Computed values

Compound; System; Theory; Remark; Result
R-3m KHoS2(10-14) on Pca21 ZrO2(110); -; r2SCAN+rVV10 with HSE06 band edges; 4f levels left out; "VBO (KHoS2 relative to ZrO2) 1.60 eV; CBO (KHoS2 relative to ZrO2) -0.72 eV"
rhombohedral B6As (10-11)/cubic SrO (100) interface; -; r2SCAN+rVV10; -; "ideal work of separation (W_sep) 0.54 J/m^2; shortest nearest-neighbor distance across the interface 3.12 angstrom; dipole-induced potential shift at the interface 1.71 eV"
ZrNi contact to SiGe (110); -; DFT-r2SCAN; -; interfacial energy per unit area (γ_int) -0.07 J/m^2
SrSi on Si(001), with segregated Sn; -; r2SCAN with HSE06 band edges; this method failed its lab check; "Schottky barrier Φ_n 0.41 eV; Schottky barrier Φ_p 0.71 eV"
Tc3Nb/amorphous Al2O3 interface; -; r2SCAN with HSE06 band edges; "a learned potential made the glass; doubtful"; Schottky barrier Φ_p 4.311 eV
amorphous Ga0.9Ti0.1O1.55 on GaN; -; r2SCAN with hybrid band edges; "a learned potential made the glass; this method failed a lab check: barrier for electrons"; CBO (Ga0.9Ti0.1O1.55 relative to GaN) 0.555 eV
β-Ga1.5In0.5O3/β-In0.5Al0.5GaO3 interface on a (−201) β-Ga1.5In0.5O3 substrate; -; a dielectric-dependent hybrid+SOC; this method failed a lab check: barrier for holes; VBO (β-Ga1.5In0.5O3 relative to β-In0.5Al0.5GaO3) -0.095 eV
I-4 ZnIn2Se4(100) on Fm-3m CaSe(100); -; r2SCAN+rVV10; -; "ideal work of separation (W_sep) 0.27 J/m^2; shortest nearest-neighbor distance across the interface 3.10 angstrom; dipole-induced potential shift at the interface 0.25 eV"
Al0.6875In0.3125P/Zn0.25Mg0.75S0.875Te0.125 interface on a (110) Ge substrate; -; HSE06+SOC; -; "VBO (Al0.6875In0.3125P relative to Zn0.25Mg0.75S0.875Te0.125) 0.790 eV; theoretical E_g(Al0.6875In0.3125P) 2.173 eV; theoretical E_g(Zn0.25Mg0.75S0.875Te0.125) 3.186 eV"
tetragonal ZnSiAs2 (110)/tetragonal ZnGeP2 (110) heterointerface; -; r2SCAN+rVV10 with dielectric-dependent hybrid r2SCAN band edges; not checked against measurements; "VBO (ZnSiAs2 relative to ZnGeP2) 0.23 eV; CBO (ZnSiAs2 relative to ZnGeP2) 0.12 eV"
cubic TiC (100)/tetragonal Si3Ge (112) [diamond structure (110)] interface; -; r2SCAN+rVV10; -; "shortest nearest-neighbor distance across the interface 1.87 angstrom; dipole-induced potential shift at the interface 0.15 eV"
TiIr on GaN(0001); -; DFT-r2SCAN; -; interfacial energy per unit area (γ_int) -0.06 J/m^2
interfacial Cl interstitial, NiSi2(110) on Si(110); 1.59 x 10^14 cm^-2; DFT-r2SCAN; "another sort of site lies lower; an idealized interface; this method failed its lab check"; "energy of segregation from the silicon interior to the interface -0.76 eV; E_seg (relative to bulk NiSi2) -3.52 eV; partition energy in NiSi2 relative to Si 2.75 eV; ΔΦ_Bn (doped − undoped) 0.10 eV"
Pb contact to ZnTe (001); -; r2SCAN with HSE06 band edges; "this method failed a lab check: a barrier's change between two contacts on one III–V crystal; this method failed a lab check: a barrier's change between two nitrides or other such compounds on Si or Ge"; "Schottky barrier Φ_n 1.18 eV; Schottky barrier Φ_p 0.78 eV"
ZnO/Zn0.75Cd0.25O interface on a (0001) In0.3125Ga0.6875N substrate; -; HSE06+SOC; this method failed a lab check: barrier for holes; VBO (ZnO relative to Zn0.75Cd0.25O) -0.102 eV
amorphous Pr0.5Si0.5O1.07N0.46/GaN heterojunction; -; r2SCAN with hybrid band edges; "a learned potential made the glass; 4f levels left out"; VBO (GaN relative to Pr0.5Si0.5O1.07N0.46) -0.07 eV
Sr0.5Pb0.5SnO3/KTaO3 on KTaO3(001); -; a dielectric-dependent hybrid+SOC; -; "VBO (Sr0.5Pb0.5SnO3 relative to KTaO3) 0.739 eV; theoretical E_g(Sr0.5Pb0.5SnO3) 3.373 eV; theoretical E_g(KTaO3) 3.775 eV"
cubic SnTe (110)/orthorhombic NdRhO3 (100) interface; -; r2SCAN+rVV10; -; "ideal work of separation (W_sep) 1.23 J/m^2; shortest nearest-neighbor distance across the interface 2.10 angstrom; dipole-induced potential shift at the interface 0.13 eV"
ruthenium diboride-type RuB2 (110)/W (110) interface; -; r2SCAN+rVV10; this method failed its lab check; "separation work 5.36 J/m^2; work of adhesion (capped at twice the metal surface energy) 5.36 J/m^2; contact angle 68 degrees"
fluorite-type NiSi2 (110)/tetragonal InGaSb2 (100) [zincblende (110)] interface; -; r2SCAN+rVV10; -; "shortest nearest-neighbor distance across the interface 2.60 angstrom; dipole-induced potential shift at the interface 0.46 eV"
AgTaO3/Ca0.5Ba0.5TiO3 interface on a (001) Ca0.5Ba0.5TiO3 substrate; -; a dielectric-dependent hybrid+SOC; this method failed a lab check: barrier for electrons; CBO (Ca0.5Ba0.5TiO3 relative to AgTaO3) -0.194 eV
amorphous Zr0.7La0.3O1.85/4H-SiC heterojunction; -; r2SCAN with hybrid band edges; a learned potential made the glass; VBO (4H-SiC relative to Zr0.7La0.3O1.85) 2.41 eV
TiRu contact to SiGe (100); -; DFT-r2SCAN; -; interfacial energy per unit area (γ_int) 1.05 J/m^2
La_Si at the SiO2/4H-SiC(0001) interface; 1.74 x 10^14 cm^-2; DFT-HSE06; "the reference site may not be converged; an idealized interface; this method failed its lab check"; segregation energy referenced to the 4H-SiC interior (negative favours the interface) -5.26 eV